Computed values

r²SCAN+rVV10 gives CsBBr₃ [Pnnm, no. 58] an effective hole mass parallel to a of 1.7 m₀, a mh* along c of 10 m₀ and a hole effective mass along [010] of 24 m₀.
DFT-r2SCAN predicts that BiSb3O9 [P21/m] has a hole effective mass at 4° from [101] of 4.4 m₀, a hole effective mass along [010] of 5.7 m₀ and a hole effective mass at 18° from [10−1] of 50 m₀.
DFT-r2SCAN gives NaCuS₂ [Pnnm, no. 58] a hole effective mass along [010] of 2.0 m₀, a mh* along c of 2.6 m₀ and an effective hole mass parallel to a of 2.7 m₀.
r²SCAN+U gives CoGa₂TiO₆ [R3, no. 146] a m* of holes parallel to the (001) plane of 5.9 m₀ and a mh* along c of 15 m₀.